Pt (1 1 2) surface in Fm-3m, miscut from (111), without reconstruction by LDA on rescaled PBEsol geometries (remark: not checked against measurements) -> work function φ 5.93 eV [experiment: Pt (fcc (A1), Fm-3m): work function = 5.3 eV (thermionic)]
Si3H8* → SiH3SiH2* + SiH3* step on Si-terminated C54 TiSi2(111) at a N(CH3)2 pre-coverage of 3.7 nm⁻², surface cell area 1.36 nm² by RPBE//rev-vdW-DF2 (remark: the layer rearranges into a higher form than its reference, and a lower one may exist; a lower path, on which other bonds change too, may exist; any barrier to entering the layer is left out) -> transition-state level on the energy profile, with the gas-phase reactant as zero 2.49 eV
CH3CH(CH3)OH(ads) → CH3CH(CH2)OH(ads) + H(ads) on Mo(110) at a C6H6 precoverage of 1.7 nm⁻², surface cell area 1.75 nm² by harmonic transition-state theory on optB88-vdW//rev-vdW-DF2 (remark: the same calculation in rev-vdW-DF2 missed its lab check on clean surfaces' barriers; any barrier to entering the layer is left out; may be too fast, as any rise to the separated fragments isn't counted) -> log10 γ (reaction probability per gas-phase collision with the surface, no blocking by the layer, 300 °C) -4.2
uncovered, distorted (100) face of TaN in its cubic phase, C atom (in C12H30N4W; bonded to 3 H and C; one of 6 alike) of reacted W(NtBu)2(NMe2)2 (split into C10H24N3W (on N and Ta) and C2H6N (on Ta)), coverage 0.65 × 10¹⁴ cm⁻² by r2SCAN ΔSCF on r2SCAN+rVV10 geometries (remark: not checked against measurements; the thin slab distorts; the surface is metastable, as it has a lower form; the slab is probably too thin, so it may be 0.4 eV off; other products may be lower) -> initial-state part of the C 1s shift (relative to C bonded to 3 H and C in gaseous W(NtBu)2(NMe2)2, after adding the adsorbate-free surface's work function) 0.64 eV
*(CH3)2NNH2 → *CH3N(CH2)NH2 + *H on Rh(111) predosed with chlorine to 6.0 atoms nm⁻², surface cell area 1.01 nm² by optB88-vdW//rev-vdW-DF2 (remark: the same calculation in rev-vdW-DF2 missed its lab check on clean surfaces' barriers; any barrier to entering the layer is left out) -> transition-state level on the energy profile, with the gas-phase reactant as zero -0.90 eV
HfZrO4 in Pc, F at the O position adjacent to Ga at the Hf position, polar orthorhombic phase, Hf and Zr in alternate (001) planes, charge +1, spin 1/2, on the O site with 2 Hf and 1 Zr at a mean 2.11 Å, about C1 symmetry, nucleus: O with 1 Ga at 1.95 Å and 2 Zr at 2.05 to 2.20 Å, 2.76 Å from the atom with the most spin by hybrid DFT (HSE06) (remark: a lower, rearranged state exists) -> Fermi contact hyperfine coupling a_iso of ¹⁷O -4.12 MHz, A_dip(¹⁷O) (A∥ = A_iso + 2A_dip) -4.82 MHz, ¹⁷O CQ -3.02 MHz, quadrupolar asymmetry parameter ηQ 0.68, spin-up minus spin-down electron count in the atom's Voronoi cell 0.025 electrons, net s-electron spin within the atom's projector augmented-wave sphere 0.001 electrons
α-cristobalite SiO2(101) with 4.9 single silanols per nm², band of the bend of OH bonded to Hf and Si (one mode per cell) at the reacting site after the step Al-O-H* + HfCl4 → Al-O-HfCl3* + HCl (earlier: AlMe3 monomer binds at O-H and loses Me as CH4, then H2O replaces the grafted group's Me with OH, releasing CH4 (twice)), 1.6 nm² cell by r2SCAN+rVV10 (remark: not checked against measurements; the product may have lower forms) -> IR intensity per cell with the field normal to the surface 84 km/mol
a 2-atom Bi cluster on monolayer 1T-SnS2, lowest form found, unreacted with the surface by r2SCAN+rVV10 (remark: this method missed its lab check; the intact adatom is only metastable) -> island binding energy per atom with respect to well-separated adatoms (> 0 if bound) 0.70 eV, energy cost of splitting off one atom as an isolated adatom 1.40 eV
slab model of the orthorhombic Pca21 ZrO2 (111) surface (free-standing, 6 cation layers), P ∥ c, 1×2 lateral cell, 2 OH⁻ on the positive end and 2 H⁺ on the negative end, 1 Zr replaced by Si per 92 Å² cell, dopants in the central layers by one-shot HSE06 on r2SCAN+rVV10 orbitals and geometries (remark: not checked against measurements) -> solution energy with α-cristobalite consumed and monoclinic ZrO2 released 2.384 eV per Si
hydroxylated monoclinic ZrO2(-111), with 4.5 bridging OH per nm², reaction O-H* + (O)2Zr(NEtMe)2* → (O)3Zr(NEtMe)* + HNEtMe (later ligand exchange; following O-H* + Zr(NEtMe)4 → O-Zr(NEtMe)3* + HNEtMe and then O-H* + O-Zr(NEtMe)3* → (O)2Zr(NEtMe)2* + HNEtMe; the grafted Zr is bonded to four O of the surface), 1.33 nm² supercell by HSE06-D3(BJ)//r2SCAN+rVV10 (remark: not checked against measurements; may be largely strain; the initial surface has a lower form) -> E(separated products) − E(initial state) 1.56 eV, ΔE to the adsorbed products (before desorption) -0.01 eV
N on C's site with added H near the interface of nitrided SiO2 on the polar faces of 4H-SiC, 3.8 Å into the 4H-SiC from interface 1, the Si face, (0001), of 4H-SiC against nitrided SiO2 by hybrid DFT (HSE06) (remark: one site in one model; not checked against measurements) -> energy released on binding a free H atom, with the defect in charge state 0 both before and after 2.32 eV, energy released on binding a free H atom with the Fermi level in the middle of the 4H-SiC band gap 0.50 eV, binding energy relative to an isolated H atom with the Fermi level at the conduction band minimum of 4H-SiC (positive = bound) 2.07 eV
ZB GaAs, B at the Ga position adjacent to Zn at the Ga position, defect charge -1, Cs point symmetry by RPBE at r2SCAN's lattice -> average B–As bond length (4 bonds of the defect B, 64-site supercell, single k-point) 2.159 angstrom
NbAl3 in I4/mmm, vacancy-assisted Zn migration, on the Al sublattice, in a pair with one Al vacancy by optB86b-vdW on r2SCAN geometries (remark: not checked against measurements; activation energies built on it missed their lab check) -> in-plane migration barrier, (001) plane 1.03 eV, upper-bound activation energy for migration in three dimensions 1.18 eV, peak energy of the highest impurity–vacancy exchange step, measured from the most strongly bound impurity–vacancy pair 1.03 eV
amorphous multicomponent oxide with In, Ga and Zn cations in a mole ratio of 5:1:6, Zn atom (bonded to 4 O; 3.22 Å from the defect) at an O vacancy holding one H (charge +1; as H on metal; the missing O was bonded to 4 Zn; nearest metals Zn at 1.9 Å, Zn at 1.9 Å, Zn at 1.9 Å, Zn at 2.2 Å and Ga at 3.4 Å) by LAK on r2SCAN geometries (remark: such values missed their lab check; a learned potential made the glass) -> electric quadrupole interaction constant C_Q(⁶⁷Zn) 23.1 MHz
aminated monoclinic HfO2(001), with 3.8 bridging NH2 and 3.8 bridging OH per nm², band of the antisymmetric N-H stretch of NH2 bonded to two Hf (2 modes per cell) at the reacting site before the step N-H* + MoO2Cl2 → N-MoO2Cl* + HCl, 1.1 nm² cell by rev-vdW-DF2 (remark: such values missed their lab check in r2SCAN+rVV10) -> intensity-weighted centroid of the harmonic frequencies 3456 1/cm
amorphous In-Ga oxide (In:Ga = 3:1), O atom (bonded to 3 In; 2.39 Å from the defect) at an O vacancy holding one H (charge +1; as H on metal; the missing O was bonded to 3 In and 1 Ga; nearest metals Ga at 2.0 Å, In at 2.1 Å, In at 2.2 Å, In at 2.4 Å and In at 3.6 Å) by DFT (r2SCAN) (remark: such values missed their lab check; a learned potential made the glass) -> ¹⁷O quadrupole coupling C_Q (eQV_zz/h) 4.34 MHz, ηQ 0.81